Computed values

PBEsol ΔSCF on HSE06 geometries gives a Ga atom (bonded to 2 N at 1.86 to 1.88 Å and 1 O at 1.91 Å; 1.8 Å from the defect's centre; 1.0 Å into the GaN from the interface at the Ga face (0001) of GaN) at an N vacancy (charge +3; 1.3 Å into the GaN from the interface at the Ga face (0001) of GaN) in a stack of SiO2/GaN stack with interfaces on the polar GaN faces (remark: atoms' shifts narrowly missed their lab check; one small model of the interface; includes a wider rearrangement of the stack; atoms move off their sites; a final state kept from drawing electrons into an empty level) a final-state component of the Ga 2p CLS vs. the same atom in the defect-free cell of -0.12 eV.